| crystal | symmetry | system | functional | computed band gap [eV] |
|---|---|---|---|---|
| CsRbPb2STe2 | Cm | +3.6% shear strain between [001] and [010] | HSE06 | 1.35 |
| Ge4S3Se3Te2 | P3m1 | - | HISS | 0.00 |